When the reaction O-H* + HfCp(NMe2)3 → O-Hf(C5H5)(NMe2)2* + HNMe2 (HfCp(NMe2)3 = (cyclopentadienyl)tris(dimethylamido)hafnium) on methylated a-SiO2 slab modeling SiOCH, bearing 2.8 Si-CH3 groups and 1.4 OH groups per nm² (1.45 nm² cell) is calculated with optB88-vdW//r2SCAN+rVV10 (remark: r2SCAN+rVV10 missed its lab check on barriers; one patch of a glass that a learned potential made; the slab may have a lower form), the energy barrier with respect to the adsorbed state is 0.12 eV and the transition-state energy relative to the separated reactants is -1.08 eV.
When the reaction GeH4(g) + Cl* → GeH3* + HCl(g) (exchange with a surface group; the two bonds swap partners) at a surface Si atom on Si(110) surface covered with adsorbed chlorine (1.25 nm² cell) is calculated with ωB97M-V//r2SCAN+rVV10 with a CCSD(T) cluster correction (remark: not checked against measurements; includes the strain of a crowded layer), the activation energy with respect to the adsorbed reactant is 3.68 eV, the transition-state energy relative to the separated reactants is 3.49 eV and the activation energy of the reverse reaction starting from the adsorbed products is 0.72 eV.